DFT results

KTiO2F [Pmma] / r2SCAN+rVV10 / formation energy -3.23 eV atom⁻¹
Ti$_2$O$_7$C$_4$ [Cmmm, #65] / r2SCAN+rVV10 / magnetic moment per atom 0.00 μB per atom
Cu3Au-type InMg$_3$ / r2SCAN, from the optical spectrum / ω$_p$,intra 7.81 eV
SrCaTl6 [P4/mmm] / r2SCAN, quasi-harmonic to first order / mean linear thermal expansion coefficient at 300 K from r2SCAN 34.0 ×10⁻⁶ K⁻¹ / average Grüneisen parameter at 300 K (r2SCAN) 2.44 / r2SCAN thermal pressure coefficient at 300 K 3.47 MPa/K
NbNaTeS [P6$_3$mc, #186] / r2SCAN / magnetic moment per atom 0.00 μB per atom
NaTl2ScI6 [Fm-3m] / r2SCAN / atomic volume 41.1 Å³/atom
LiTe$_2$Cl$_3$ [C2/m, #12] / r2SCAN+D4 (remark: without LO-TO splitting) / highest optical phonon frequency at Γ 349 cm-1
TiMg$_2$SiO$_6$ [R$\bar{3}$, #148] / r2SCAN / atomic volume 9.5 Å³/atom